Relaxed structures from a DFT study of Nb on Si's site at the Si core of the Lomer edge dislocation in SiC (F-43m)

They can include metastable forms and reference structures, such as a clean host or a free molecule. Learned potentials proposed many of the starting structures, and made any amorphous part.

The defect in the dipole's cell (C280NbSi279, charge +1), relaxed in r2SCAN:
560
Lattice="15.3561 -15.482 -1.5404 15.3562 15.482 1.5401 0 0 12.3218" pbc="T T T"
Si 15.302 -13.824 0
C 13.91 -12.653 0
C 16.957 -12.727 0
Si 15.74 -9.396 0
Si 18.815 -9.438 -0.002
Si 12.734 -9.319 0
Si 9.728 -9.207 0
C 14.273 -8.263 0
C 17.308 -8.302 0
C 20.418 -8.337 -0.007
C 8.187 -8.193 0
C 11.269 -8.206 0
Si 6.649 -5.162 0
Si 9.726 -5.162 0
Si 12.735 -5.073 0
Si 15.733 -4.99 0
Si 18.82 -4.945 -0.001
Si 21.966 -4.874 -0.001
Si 25.121 -4.875 -0.001
C 8.187 -4.175 0
C 5.178 -4.058 0
C 11.197 -4.058 0
C 14.166 -3.908 -0.001
C 17.216 -3.861 0
C 20.34 -3.79 0
C 26.747 -3.791 0
C 23.544 -3.692 0
Si 7.036 -1.041 -0.001
Si 9.339 -1.042 -0.002
Si 4.16 -0.689 -0.004
Si 12.215 -0.689 -0.004
Si 1.114 -0.588 0
Si 15.26 -0.588 -0.001
Si 18.361 -0.517 0
Si 28.726 -0.517 0
Si 21.553 -0.364 0
Si 25.535 -0.364 0
C 15.059 -14.909 1.54
Si 14.064 -11.565 1.54
Si 17.1 -11.634 1.54
C 18.73 -10.558 1.54
C 15.652 -10.488 1.54
C 12.672 -10.373 1.541
Si 8.187 -7.183 1.541
Si 11.271 -7.186 1.541
Si 14.285 -7.195 1.541
Si 17.321 -7.19 1.54
Si 20.429 -7.192 1.54
Si 23.543 -7.197 1.54
C 6.641 -6.174 1.541
C 9.734 -6.174 1.541
C 12.776 -6.117 1.541
C 15.786 -6.082 1.54
C 18.864 -6.072 1.54
C 21.987 -6.033 1.54
Si 8.187 -3.176 1.54
Si 5.249 -3.019 1.54
Si 11.126 -3.019 1.54
Si 14.048 -2.827 1.54
Si 17.101 -2.76 1.54
Si 20.259 -2.665 1.54
Si 26.829 -2.665 1.54
Si 23.544 -2.534 1.54
C 6.77 -2.047 1.54
C 9.604 -2.047 1.539
C 3.923 -1.764 1.539
C 12.452 -1.764 1.539
C 15.469 -1.674 1.54
C 18.563 -1.613 1.54
C 28.524 -1.613 1.54
C 21.773 -1.48 1.54
C 25.314 -1.481 1.54
Si 6.17 1.397 1.531
Si 10.207 1.395 1.531
Si 3.022 1.587 1.539
Si 13.352 1.587 1.539
Si 16.429 1.658 1.54
Si 19.444 1.757 1.54
Si 27.643 1.757 1.54
Si 22.256 2.086 1.54
Si 24.831 2.086 1.54
C 8.184 2.302 1.479
C 4.761 2.652 1.54
C 11.614 2.652 1.54
C 14.774 2.755 1.54
C 17.821 2.829 1.54
C 20.703 3.049 1.541
C 26.384 3.048 1.54
C 23.544 3.323 1.54
Si 6.598 5.98 1.522
Si 9.776 5.98 1.522
Si 12.916 6.044 1.538
Si 15.991 6.086 1.54
Si 18.997 6.163 1.54
Si 22.003 6.275 1.541
C 8.187 7.114 1.541
C 11.313 7.145 1.534
C 14.423 7.18 1.54
C 17.458 7.219 1.54
C 20.462 7.276 1.541
Si 18.996 10.409 1.54
Si 12.911 10.537 1.539
Si 15.998 10.492 1.54
C 14.515 11.621 1.54
C 17.565 11.574 1.54
Si 15.302 -13.824 3.081
C 13.91 -12.653 3.081
C 16.956 -12.727 3.081
Si 15.74 -9.396 3.081
Si 18.815 -9.438 3.083
Si 12.734 -9.319 3.081
Si 9.728 -9.207 3.081
C 14.273 -8.263 3.081
C 17.308 -8.302 3.081
C 20.418 -8.337 3.087
C 8.187 -8.193 3.081
C 11.269 -8.206 3.081
Si 6.649 -5.162 3.081
Si 9.726 -5.162 3.081
Si 12.735 -5.073 3.081
Si 15.733 -4.99 3.081
Si 18.82 -4.945 3.082
Si 21.966 -4.874 3.081
Si 25.121 -4.875 3.081
C 8.187 -4.174 3.081
C 5.178 -4.058 3.081
C 11.197 -4.057 3.081
C 14.166 -3.908 3.081
C 17.216 -3.861 3.081
C 20.34 -3.79 3.081
C 26.747 -3.791 3.081
C 23.544 -3.692 3.081
Si 7.035 -1.045 3.081
Si 9.339 -1.045 3.081
Si 4.155 -0.693 3.081
Si 12.22 -0.694 3.081
Si 1.112 -0.589 3.081
Si 15.263 -0.589 3.081
Si 18.362 -0.517 3.081
Si 28.725 -0.518 3.081
Si 21.553 -0.364 3.081
Si 25.534 -0.364 3.081
C 5.876 0.362 3.081
C 10.498 0.361 3.081
C 2.786 0.508 3.081
C 13.588 0.508 3.081
C 16.672 0.573 3.081
C 19.765 0.672 3.081
C 27.322 0.672 3.081
C 22.726 1.069 3.081
C 24.361 1.068 3.081
Nb 8.188 3.585 3.081
Si 4.849 3.757 3.081
Si 11.525 3.758 3.081
Si 14.63 3.848 3.081
Si 17.667 3.917 3.081
Si 20.612 4.1 3.081
Si 26.475 4.1 3.081
Si 23.544 4.288 3.081
C 6.487 4.846 3.081
C 9.889 4.847 3.081
C 13.001 4.924 3.081
C 16.079 4.994 3.081
C 19.059 5.109 3.081
C 22.015 5.271 3.081
C 25.072 5.271 3.081
Si 11.302 8.29 3.081
Si 14.41 8.291 3.081
Si 17.446 8.287 3.081
Si 20.46 8.296 3.081
C 9.743 9.449 3.081
C 12.867 9.41 3.081
C 15.944 9.4 3.081
C 18.954 9.365 3.081
Si 14.63 12.722 3.08
Si 17.683 12.655 3.08
C 16.261 13.808 3.08
C 15.06 -14.908 4.621
Si 14.068 -11.565 4.621
Si 17.114 -11.633 4.621
C 18.755 -10.56 4.62
C 15.66 -10.489 4.621
C 12.675 -10.373 4.621
Si 8.187 -7.183 4.621
Si 11.271 -7.186 4.621
Si 14.285 -7.195 4.621
Si 17.322 -7.19 4.622
Si 20.428 -7.192 4.627
Si 23.543 -7.198 4.625
C 6.641 -6.174 4.621
C 9.734 -6.174 4.621
C 12.777 -6.117 4.621
C 15.787 -6.082 4.621
C 18.864 -6.071 4.623
C 21.987 -6.033 4.622
Si 8.187 -3.176 4.622
Si 5.248 -3.019 4.622
Si 11.126 -3.019 4.622
Si 14.048 -2.827 4.622
Si 17.101 -2.76 4.622
Si 20.259 -2.665 4.621
Si 26.829 -2.665 4.621
Si 23.544 -2.534 4.621
C 6.77 -2.047 4.622
C 9.604 -2.047 4.622
C 3.923 -1.764 4.623
C 12.452 -1.764 4.623
C 15.469 -1.674 4.622
C 18.563 -1.613 4.621
C 28.524 -1.613 4.621
C 21.773 -1.48 4.621
C 25.314 -1.48 4.621
Si 6.17 1.397 4.631
Si 10.208 1.395 4.631
Si 3.022 1.588 4.623
Si 13.353 1.587 4.622
Si 16.429 1.658 4.621
Si 19.444 1.757 4.621
Si 27.643 1.757 4.621
Si 22.256 2.086 4.621
Si 24.831 2.086 4.621
C 4.76 2.652 4.622
C 11.614 2.653 4.622
C 14.774 2.755 4.621
C 17.821 2.829 4.621
C 20.703 3.049 4.621
C 26.384 3.048 4.621
C 23.544 3.323 4.621
Si 6.598 5.98 4.64
Si 9.776 5.98 4.64
Si 12.916 6.044 4.623
Si 15.991 6.086 4.621
Si 18.997 6.163 4.621
Si 22.003 6.275 4.621
C 8.187 7.114 4.62
C 11.313 7.145 4.628
C 14.423 7.18 4.621
C 17.458 7.219 4.621
C 20.462 7.276 4.621
Si 18.996 10.409 4.621
Si 12.911 10.537 4.622
Si 15.998 10.492 4.621
C 14.515 11.621 4.621
C 17.564 11.574 4.621
C 8.183 2.3 4.683
Si 15.307 -13.822 6.161
C 13.913 -12.653 6.161
C 16.964 -12.725 6.161
Si 15.744 -9.397 6.161
Si 18.823 -9.44 6.162
Si 12.735 -9.319 6.161
Si 9.728 -9.207 6.161
C 20.43 -8.351 6.161
C 14.275 -8.264 6.161
C 17.312 -8.304 6.161
C 8.187 -8.194 6.161
C 11.269 -8.206 6.161
Si 6.649 -5.162 6.162
Si 9.726 -5.162 6.162
Si 12.735 -5.073 6.162
Si 15.733 -4.99 6.162
Si 18.82 -4.945 6.163
Si 21.966 -4.875 6.162
Si 25.121 -4.875 6.162
C 8.187 -4.175 6.162
C 5.178 -4.058 6.162
C 11.197 -4.058 6.162
C 14.166 -3.908 6.162
C 17.216 -3.86 6.162
C 20.34 -3.79 6.162
C 26.747 -3.79 6.162
C 23.543 -3.691 6.161
Si 7.035 -1.041 6.163
Si 9.339 -1.041 6.163
Si 4.16 -0.689 6.166
Si 12.215 -0.69 6.166
Si 1.114 -0.587 6.162
Si 15.26 -0.588 6.162
Si 18.361 -0.517 6.161
Si 28.726 -0.517 6.161
Si 21.553 -0.364 6.161
Si 25.535 -0.364 6.161
C 5.875 0.363 6.171
C 10.499 0.363 6.171
C 2.788 0.51 6.163
C 13.586 0.51 6.162
C 16.671 0.574 6.162
C 19.765 0.672 6.161
C 27.322 0.672 6.161
C 22.726 1.069 6.161
C 24.361 1.069 6.161
Si 8.186 3.593 6.186
Si 4.895 3.761 6.164
Si 11.479 3.761 6.164
Si 14.616 3.849 6.162
Si 17.662 3.917 6.161
Si 20.611 4.1 6.161
Si 26.476 4.1 6.161
Si 23.544 4.288 6.161
C 6.592 4.786 6.159
C 9.782 4.785 6.159
C 12.975 4.922 6.161
C 16.07 4.993 6.161
C 19.056 5.109 6.161
C 22.014 5.27 6.161
C 25.073 5.27 6.161
Si 11.302 8.29 6.167
Si 14.409 8.291 6.163
Si 17.446 8.286 6.162
Si 20.46 8.296 6.161
C 9.743 9.449 6.162
C 12.867 9.411 6.163
C 15.944 9.4 6.162
C 18.954 9.365 6.162
Si 14.63 12.722 6.162
Si 17.683 12.655 6.162
C 16.261 13.808 6.162
C 15.063 -14.908 7.701
Si 14.07 -11.564 7.701
Si 17.117 -11.632 7.701
C 18.757 -10.56 7.701
C 15.662 -10.489 7.701
C 12.676 -10.374 7.701
Si 8.187 -7.183 7.702
Si 11.272 -7.187 7.701
Si 14.286 -7.196 7.701
Si 17.324 -7.192 7.701
Si 20.433 -7.199 7.701
Si 23.543 -7.201 7.701
C 6.641 -6.175 7.702
C 9.734 -6.175 7.702
C 12.777 -6.118 7.701
C 15.788 -6.083 7.701
C 18.867 -6.074 7.701
C 21.988 -6.034 7.701
Si 8.187 -3.175 7.702
Si 5.249 -3.019 7.702
Si 11.125 -3.019 7.702
Si 14.046 -2.826 7.703
Si 17.099 -2.759 7.702
Si 20.258 -2.665 7.701
Si 26.829 -2.665 7.701
Si 23.544 -2.534 7.701
C 6.77 -2.048 7.702
C 9.604 -2.048 7.702
C 3.924 -1.764 7.704
C 12.451 -1.764 7.704
C 15.468 -1.673 7.702
C 18.562 -1.612 7.702
C 28.525 -1.613 7.701
C 21.773 -1.48 7.701
C 25.314 -1.48 7.701
Si 6.219 1.431 7.704
Si 10.155 1.432 7.704
Si 3.037 1.594 7.702
Si 13.338 1.594 7.702
Si 16.424 1.66 7.702
Si 19.442 1.758 7.701
Si 27.645 1.758 7.701
Si 22.255 2.086 7.701
Si 24.832 2.086 7.701
C 8.187 2.409 7.707
C 4.774 2.656 7.701
C 11.6 2.655 7.701
C 14.767 2.756 7.701
C 17.818 2.829 7.701
C 20.702 3.049 7.701
C 26.385 3.049 7.701
C 23.544 3.323 7.701
Si 6.619 5.954 7.706
Si 9.755 5.954 7.706
Si 12.907 6.041 7.702
Si 15.987 6.085 7.702
Si 18.995 6.163 7.702
Si 22.003 6.275 7.701
C 8.187 7.113 7.701
C 11.3 7.131 7.702
C 14.418 7.177 7.701
C 17.455 7.218 7.701
C 20.461 7.276 7.701
Si 18.996 10.409 7.702
Si 12.911 10.537 7.703
Si 15.998 10.492 7.702
C 14.515 11.622 7.702
C 17.564 11.574 7.702
Si 15.307 -13.822 9.241
C 13.913 -12.653 9.242
C 16.964 -12.725 9.242
Si 15.744 -9.397 9.241
Si 18.823 -9.44 9.241
Si 12.735 -9.319 9.242
Si 9.728 -9.207 9.242
C 20.43 -8.351 9.241
C 14.275 -8.264 9.242
C 17.312 -8.304 9.242
C 8.187 -8.194 9.242
C 11.269 -8.206 9.242
Si 6.649 -5.162 9.242
Si 9.726 -5.162 9.242
Si 12.735 -5.073 9.241
Si 15.733 -4.99 9.241
Si 18.82 -4.945 9.24
Si 21.966 -4.875 9.24
Si 25.121 -4.875 9.24
C 8.187 -4.175 9.242
C 5.178 -4.059 9.242
C 11.197 -4.059 9.242
C 14.167 -3.909 9.241
C 17.216 -3.86 9.241
C 20.34 -3.79 9.241
C 26.747 -3.79 9.241
C 23.544 -3.691 9.241
Si 7.037 -1.04 9.242
Si 9.338 -1.04 9.242
Si 4.169 -0.683 9.242
Si 12.206 -0.683 9.242
Si 1.118 -0.586 9.242
Si 15.257 -0.586 9.242
Si 18.359 -0.516 9.242
Si 28.728 -0.516 9.241
Si 21.552 -0.364 9.242
Si 25.535 -0.364 9.241
C 5.893 0.375 9.242
C 10.481 0.375 9.242
C 2.794 0.513 9.242
C 13.58 0.513 9.242
C 16.668 0.575 9.242
C 19.764 0.672 9.242
C 27.323 0.672 9.242
C 22.726 1.069 9.242
C 24.361 1.069 9.242
Si 8.187 3.586 9.242
Si 4.901 3.763 9.242
Si 11.473 3.763 9.242
Si 14.613 3.85 9.242
Si 17.661 3.918 9.242
Si 20.61 4.1 9.242
Si 26.477 4.1 9.242
Si 23.544 4.288 9.242
C 6.595 4.785 9.242
C 9.78 4.785 9.242
C 12.973 4.922 9.242
C 16.069 4.993 9.242
C 19.055 5.108 9.242
C 22.014 5.27 9.242
C 25.073 5.27 9.242
Si 11.297 8.283 9.242
Si 14.407 8.29 9.242
Si 17.445 8.286 9.242
Si 20.459 8.295 9.242
C 9.743 9.448 9.242
C 12.864 9.408 9.242
C 15.943 9.399 9.242
C 18.953 9.364 9.242
Si 14.631 12.723 9.242
Si 17.684 12.656 9.243
C 16.263 13.809 9.242
C 15.06 -14.908 10.781
Si 14.068 -11.565 10.782
Si 17.114 -11.633 10.781
C 18.756 -10.56 10.782
C 15.661 -10.489 10.782
C 12.675 -10.373 10.782
Si 8.187 -7.183 10.782
Si 11.271 -7.187 10.782
Si 14.285 -7.196 10.781
Si 17.322 -7.191 10.78
Si 20.428 -7.191 10.775
Si 23.543 -7.198 10.778
C 6.641 -6.175 10.782
C 9.734 -6.175 10.782
C 12.777 -6.118 10.782
C 15.787 -6.082 10.781
C 18.864 -6.071 10.779
C 21.987 -6.033 10.781
Si 8.187 -3.175 10.781
Si 5.249 -3.019 10.781
Si 11.126 -3.019 10.781
Si 14.046 -2.826 10.78
Si 17.1 -2.76 10.781
Si 20.258 -2.665 10.781
Si 26.829 -2.665 10.781
Si 23.544 -2.534 10.781
C 6.77 -2.048 10.781
C 9.604 -2.048 10.781
C 3.924 -1.764 10.78
C 12.451 -1.764 10.779
C 15.468 -1.673 10.781
C 18.562 -1.613 10.782
C 28.525 -1.613 10.781
C 21.773 -1.48 10.782
C 25.314 -1.48 10.782
Si 6.219 1.432 10.78
Si 10.155 1.432 10.78
Si 3.037 1.594 10.781
Si 13.338 1.594 10.781
Si 16.424 1.66 10.782
Si 19.442 1.758 10.782
Si 27.645 1.758 10.782
Si 22.255 2.086 10.782
Si 24.832 2.086 10.782
C 8.187 2.409 10.777
C 4.774 2.656 10.782
C 11.6 2.655 10.782
C 14.767 2.756 10.782
C 17.818 2.829 10.782
C 20.702 3.049 10.782
C 26.385 3.049 10.782
C 23.544 3.323 10.782
Si 6.619 5.954 10.777
Si 9.755 5.954 10.777
Si 12.907 6.041 10.781
Si 15.987 6.085 10.782
Si 18.995 6.163 10.782
Si 22.003 6.275 10.782
C 8.187 7.113 10.782
C 11.3 7.131 10.782
C 14.418 7.177 10.782
C 17.455 7.218 10.782
C 20.461 7.276 10.782
Si 18.996 10.409 10.782
Si 12.911 10.537 10.78
Si 15.998 10.492 10.781
C 14.515 11.622 10.781
C 17.564 11.573 10.782
C 5.875 0.363 12.313
C 10.499 0.363 12.313
C 2.788 0.51 12.321
C 13.586 0.51 12.321
C 16.671 0.574 12.322
C 19.765 0.672 12.322
C 27.322 0.672 12.322
C 22.726 1.069 12.322
C 24.361 1.069 12.322
Si 8.186 3.593 12.297
Si 4.895 3.761 12.319
Si 11.479 3.761 12.319
Si 14.616 3.849 12.322
Si 17.662 3.917 12.322
Si 20.611 4.1 12.322
Si 26.476 4.1 12.322
Si 23.544 4.288 12.322
C 6.592 4.786 12.325
C 9.782 4.785 12.325
C 12.975 4.922 12.323
C 16.07 4.993 12.322
C 19.056 5.109 12.322
C 22.014 5.27 12.322
C 25.073 5.27 12.322
Si 11.302 8.29 12.316
Si 14.409 8.291 12.321
Si 17.446 8.286 12.322
Si 20.459 8.295 12.322
C 9.743 9.449 12.321
C 12.867 9.411 12.32
C 15.944 9.4 12.322
C 18.954 9.364 12.322
Si 14.631 12.722 12.321
Si 17.684 12.656 12.321
C 16.262 13.809 12.321
